RhAl (Pm-3m), Cr solute, rich limits set by the pure elements or spontaneous vacancies, ignoring other compounds by r²SCAN (remark: this method missed its lab check) => equilibrium activation energy for diffusion by the Al vacancy mechanism, relative to its most stable site (Rh-rich limit) 3.01 eV, Al-rich equilibrium activation enthalpy of diffusion via V_Al, with its most stable site as the zero of energy 6.12 eV
PtAl2 (Fm-3m), Au solute, rich limits set by the pure elements or spontaneous vacancies, ignoring other compounds by PBEsol on r2SCAN geometries (remark: the same calculation in r2SCAN missed its lab check; this route is in doubt) => equilibrium activation energy for diffusion by the Al vacancy mechanism, relative to its most stable site (Pt-rich limit) 2.02 eV, Al-rich equilibrium activation enthalpy of diffusion via V_Al, with its most stable site as the zero of energy 6.05 eV
CuAl2 (I4/mcm), dissolved Ca, rich limits set by the pure elements or spontaneous vacancies, ignoring other compounds by PBEsol on r2SCAN geometries (remark: the same calculation in r2SCAN missed its lab check; this route is in doubt) => equilibrium activation energy for diffusion by the Al vacancy mechanism, relative to its most stable site (Cu-rich limit) 1.72 eV, Al-rich equilibrium activation enthalpy of diffusion via V_Al, with its most stable site as the zero of energy 1.98 eV
NiAl (Pm-3m), dissolved V, rich limits set by the pure elements or spontaneous vacancies, ignoring other compounds by PBEsol on r2SCAN geometries (remark: the same calculation in r2SCAN missed its lab check) => equilibrium activation energy for diffusion by the Al vacancy mechanism, relative to its most stable site (Ni-rich limit) 3.13 eV, Al-rich equilibrium activation enthalpy of diffusion via V_Al, with its most stable site as the zero of energy 4.57 eV
NbAl3 (I4/mmm), Ge solute, rich limits set by the pure elements or spontaneous vacancies, ignoring other compounds by optB86b-vdW on r2SCAN geometries (remark: the same calculation in r2SCAN missed its lab check) => equilibrium activation energy for diffusion by the Al vacancy mechanism, relative to its most stable site (Nb-rich limit) 2.26 eV, Al-rich equilibrium activation enthalpy of diffusion via V_Al, with its most stable site as the zero of energy 2.82 eV
Al3Sc (Pm-3m), Os solute, rich limits set by the pure elements or spontaneous vacancies, ignoring other compounds by optB86b-vdW on r2SCAN geometries (remark: the same calculation in r2SCAN missed its lab check) => Al-rich equilibrium activation enthalpy of diffusion via V_Al, with its most stable site as the zero of energy 3.65 eV, equilibrium activation energy for diffusion by the Al vacancy mechanism, relative to its most stable site (Sc-rich limit) 3.01 eV
TiAl3 (I4/mmm), K solute, rich limits set by the pure elements or spontaneous vacancies, ignoring other compounds by RPBE on r2SCAN geometries (remark: the same calculation in r2SCAN missed its lab check) => equilibrium activation energy for diffusion by the Al vacancy mechanism, relative to its most stable site (Ti-rich limit) 2.51 eV, Al-rich equilibrium activation enthalpy of diffusion via V_Al, with its most stable site as the zero of energy 4.27 eV